Simulation summary

When FeO(OH) (Cmc21) is measured, the density is 3.961 g/cm³ (lepidocrocite, X-ray). We ran r²SCAN+U+rVV10 on gamma-FeO(OH) in Cmc21 and found that its density is 4.01 g cm⁻³ and its energy relative to competing phases is 32 meV per atom.
When FeVF6 in R-3 is calculated with r2SCAN, the density is 3.65 g cm⁻³, the energy relative to competing phases is -5 meV per atom and the energy of cohesion is 4.78 eV atom⁻¹.
When Mg2MnReO6 in R3 is calculated with r2SCAN, the density is 6.06 g cm⁻³ and the energy of cohesion is 5.40 eV atom⁻¹.
We ran PBE on Li3Ge in C2/m and found that its density is 2.55 g cm⁻³, its energy relative to competing phases is 11 meV per atom, its energy of cohesion is 2.48 eV atom⁻¹ and its total density of states (TDOS) at E_F is 0.25 per eV per atom.
When FeSO4·H2O (C2/c) is measured, the density is 3.08 g/cm³ (szomolnokite, X-ray density from cell). When szomolnokite (FeSO4·H2O) in C2/c is calculated with r²SCAN+U, the density is 3.07 g cm⁻³ and the energy relative to competing phases is -20 meV per atom.
When La2SnTe3 in P-4m2 is calculated with PBEsol, the density is 7.09 g cm⁻³ and the total density of states (TDOS) at E_F is 0.24 per eV per atom.
When TiCdB in P63/mmc is calculated with r2SCAN, the density is 6.73 g cm⁻³, the energy relative to competing phases is 3 meV per atom, the energy of cohesion is 4.57 eV atom⁻¹ and the total density of states (TDOS) at E_F is 0.35 per eV per atom.
We ran r2SCAN on Bi2HgO6 in P-31m and found that its density is 9.07 g cm⁻³, its energy relative to competing phases is 115 meV per atom, its energy of cohesion is 3.16 eV atom⁻¹ and its total density of states (TDOS) at E_F is 0.05 per eV per atom.
We ran PBE on elpasolite Cs2KCuF6 and found that its density is 4.20 g cm⁻³, its energy relative to competing phases is -73 meV per atom and its energy of cohesion is 3.59 eV atom⁻¹.
We ran r²SCAN+U on RbMnF5 in C2/c and found that its density is 3.63 g cm⁻³ and its energy relative to competing phases is 42 meV per atom.
When LiLuSe2 in R-3m is calculated with r²SCAN+rVV10, the density is 6.48 g cm⁻³, the energy relative to competing phases is -69 meV per atom and the energy of cohesion is 4.81 eV atom⁻¹.
Experiment gives BiF5 (tetragonal, I4/m) a density of 5.4 g/cm³. We ran r²SCAN+D4 on bismuth pentafluoride in C2/c and found that its density is 5.94 g cm⁻³ and its energy relative to competing phases is 7 meV per atom.
When Mn2FeNiBe4 in P4/mmm is calculated with r2SCAN, the density is 5.64 g cm⁻³, the energy of cohesion is 4.09 eV atom⁻¹ and the total density of states (TDOS) at E_F is 0.272 per eV per atom.
We ran r2SCAN on Na2PdSn2 in I41/a and found that its density is 5.72 g cm⁻³, its energy of cohesion is 2.84 eV atom⁻¹ and its total density of states (TDOS) at E_F is 0.334 per eV per atom.
We ran HSE06 on HfCuGeO in P4/nmm (spin-restricted) and found that its density is 9.59 g cm⁻³.
We ran r²SCAN+rVV10 on Li2Mo3N2S4 in Cm and found that its density is 5.14 g cm⁻³ and its energy of cohesion is 4.87 eV atom⁻¹.
When MnAlF5 (Ama2) is measured, the density is 3.52 g/cm³ (pycnometry). When MnAlF5 in C2/c is calculated with r²SCAN+U, the density is 3.50 g cm⁻³ and the energy relative to competing phases is 12 meV per atom.
When PmTeCl in P4/nmm is calculated with r²SCAN+rVV10, the density is 6.40 g cm⁻³ and the energy relative to competing phases is -19 meV per atom.
We ran r2SCAN on Nb2Pb15Se3 in P-6m2 and found that its density is 10.27 g cm⁻³, its energy relative to competing phases is 17 meV per atom, its energy of cohesion is 3.38 eV atom⁻¹ and its total density of states (TDOS) at E_F is 0.46 per eV per atom.
We ran r²SCAN+U on CsUNbO6 in P21/c and found that its density is 5.42 g cm⁻³ and its energy relative to competing phases is -24 meV per atom.
We ran r2SCAN on LaZnSb in P4/nmm and found that its density is 6.89 g cm⁻³, its energy relative to competing phases is 351 meV per atom, its energy of cohesion is 3.34 eV atom⁻¹ and its total density of states (TDOS) at E_F is 0.52 per eV per atom.
We ran r2SCAN on Li2CaH4 in Cmcm and found that its density is 1.34 g cm⁻³, its energy relative to competing phases is 63 meV per atom and its energy of cohesion is 2.58 eV atom⁻¹.
We ran r²SCAN+rVV10 on Ni2Te in R-3m and found that its density is 7.80 g cm⁻³, its energy relative to competing phases is 25 meV per atom, its energy of cohesion is 4.22 eV atom⁻¹ and its total density of states (TDOS) at E_F is 0.59 per eV per atom.
In experiments on Co3Se4 (bornhardtite, Fd-3m), the density is 6.166 g/cm³ (calculated from X-ray cell). When Co3Se4 in C2/m is calculated with PBE, the density is 7.18 g cm⁻³, the energy relative to competing phases is 23 meV per atom, the energy of cohesion is 3.91 eV atom⁻¹ and the total density of states (TDOS) at E_F is 0.79 per eV per atom.
We ran r2SCAN on KAgC2O5 in P1 and found that its density is 3.42 g cm⁻³, its energy relative to competing phases is 61 meV per atom and its energy of cohesion is 5.03 eV atom⁻¹.
When MgCdFe2S5 in P3m1 is calculated with r2SCAN, the density is 3.65 g cm⁻³, the energy relative to competing phases is 80 meV per atom and the energy of cohesion is 3.76 eV atom⁻¹.
We ran r²SCAN+rVV10 on MgSn2F6 in P3m1 and found that its density is 4.73 g cm⁻³, its energy relative to competing phases is 31 meV per atom and its energy of cohesion is 4.45 eV atom⁻¹.
We ran r2SCAN on Li7Rh in P63/mmc and found that its density is 1.98 g cm⁻³, its energy relative to competing phases is 44 meV per atom, its energy of cohesion is 2.06 eV atom⁻¹ and its total density of states (TDOS) at E_F is 0.33 per eV per atom.
Measurements on SnF2 (monoclinic, C2/c) find a density of 4.87 g/cm³ (single crystal). When tin(II) fluoride in I4mm is calculated with optB86b-vdW, the density is 5.17 g cm⁻³.
When K4BeP2 in R-3m is calculated with LAK, the density is 1.70 g cm⁻³ and the energy relative to competing phases is -76 meV per atom.
We ran r2SCAN on TiVO4 in Cm and found that its density is 3.88 g cm⁻³, its energy relative to competing phases is 15 meV per atom, its energy of cohesion is 6.42 eV atom⁻¹ and its total density of states (TDOS) at E_F is 0.21 per eV per atom.
When RbTlBr3 in P-1 is calculated with r²SCAN+rVV10, the density is 5.37 g cm⁻³ and the energy of cohesion is 2.70 eV atom⁻¹.